Calculated properties

Formula	Space group	Case	Theory	Unit cell dimension a [angstrom]	Unit cell dimension c [angstrom]	D_calc [g/cm³]	Average nearest-neighbor distance [angstrom]	Shortest Se–X distance (X in the first shell) [angstrom]	Distance from Se to its farthest first-shell neighbor [angstrom]
Cd4SSe2Te	P3m1	-1% biaxial strain in the (0001) plane	DFT-PBEsol	4.288	14.30	5.596	2.610	2.618	2.647